La3Se2S [P-3m1], V_La⁰ defect (next to 6 Se), supercell of 24 atoms
functional: DFT (r2SCAN)
DOS within ~0.4 eV of EF: 0.484 states/eV per atom

Ga6La [P4/nbm], In_Ga defect (5-fold site), 1/24 substitution
functional: DFT (r2SCAN)
DOS within ~0.4 eV of EF: 0.232 states/eV per atom

CoMn5 [Cmmm]
functional: SOGGA
remark: doubtful: the run may have ended in a false, metastable or unconverged electronic or spin state
net magnetic moment μ: 0.0 Bohr magnetons per atom

TaMoSi2C4 [P3m1], Nb substituting for Ta, 1 in 4
functional: DFT (PBEsol)
DOS within ~0.4 eV of EF: 0.367 states/eV per atom